crystal	space group	experiment	functional	modulus of elasticity in shear [GPa]	Young modulus [GPa]	Poisson's ratio σ	mass per unit volume [g/cm3]	bulk modulus [GPa]	universal anisotropy index (5G_V/GR + KV/KR − 6)
NiRu2B2	P4/mbm	-	r2SCAN	140	369	0.31	9.74	331	0.17
Al₄Co	Cmmm	-	r2SCAN	74.8	185	0.24	3.71	118	0.27
LaBa₅Te₆	C2/m	-	r²SCAN+rVV10	20.4	51.5	0.26	5.37	36.3	2.0
Ni₆MnTa	P4/mmm	-	r2SCAN	101	262	0.29	10.5	210	0.77
Pd₂CoLa₈	C2/m	-	r2SCAN	14.5	37.3	0.29	6.53	29.1	0.58
AuPt₃Ba₈	R3̄m	-	r²SCAN+rVV10	6.4	16.7	0.31	5.73	13.9	1.6
Zn₄Ag₃Pt	P4/mmm	-	r2SCAN	33.5	91.9	0.37	10.7	119	4.1
Te3Cl2	P21/c	density 4.98 g/cm³ (single crystal, X-ray density, X-ray diffraction)	r²SCAN+rVV10	11.8	29.5	0.24	4.88	18.5	0.67
AlCu₄Zr₅	P4/mmm	-	r2SCAN	36.9	101	0.36	6.91	121	0.61
C₅H₁₆NO₅P	P1̄	-	r²SCAN+rVV10	6.3	16.9	0.33	1.51	13.2	4.2
Ir₅TaTi₄	P4/mmm	-	r2SCAN	97.3	259	0.33	14.7	256	0.36
NbAlSrO₅	C2/c	-	r2SCAN	61.3	158	0.29	4.49	118	2.2